First-principles data

When an H atom (neighbours Zn at 1.62 Å (which has 3 O), Zn at 1.72 Å (3 O); nearest O at 2.60 and 2.77 Å) at an O vacancy holding one H (charge +1; as H on metal; the missing O was bonded to 2 In and 2 Zn; nearest metals Zn at 1.8 Å, Zn at 2.0 Å, In at 2.1 Å, In at 3.0 Å and In at 3.7 Å) in amorphous InZnO_x (In/Zn = 2/1) is calculated with HSE06 on r2SCAN geometries (remark: such values missed their lab check, which had only other elements; a learned potential made the glass; includes a lasting rearrangement of the glass), the ²H quadrupole coupling constant C_Q is 0.055 MHz and the asymmetry parameter η of the electric field gradient tensor is 0.59.

We ran LAK on r2SCAN geometries on an H atom (neighbours Ga at 1.66 Å (which has 4 O), Ga at 1.83 Å (4 O); nearest O at 2.38 and 2.40 Å) at an O vacancy holding one H (charge -1; as H on metal; the missing O was bonded to 2 Ga and 1 Zn; nearest metals Ga at 1.4 Å, Zn at 1.9 Å, Ga at 2.3 Å, Ga at 3.0 Å and Zn at 3.4 Å) in non-crystalline InGaZnO₄ (remark: such values missed their lab check, which had only other elements; a learned potential made the glass; it may ionize in a larger cell; metals trap two of the electrons, and in HSE06 such forms are almost never as stable as charge +1) and found that its ²H quadrupole coupling constant C_Q is 0.052 MHz and its asymmetry parameter η of the electric field gradient tensor is 0.71.